Task: estimate the DFT-r2SCAN result for a scandium–lithium defect pair (Sc_Hf–Liᵢ) in monoclinic HfO₂ (space group #14) (net charge 0 e) (remark: such values missed their lab check).
Answer: initial-state ΔBE(O 1s) vs. defect-free crystal (single atom at r = 3.2 Å from defect center) -0.13 eV, initial-state ΔBE(O 1s) vs. defect-free crystal (single atom at r = 3.6 Å from defect center) 0.00 eV and initial-state ΔBE(O 1s) vs. defect-free crystal (single atom at r = 5.4 Å from defect center) 0.14 eV